Calculated properties

WC predicts that NiAl2 (space group Fm-3m) has a calculated band gap of 0.0 eV. DFT-LDA predicts that TiSi3O8 (space group P3m1) has a calculated smallest direct gap of 4.387 eV.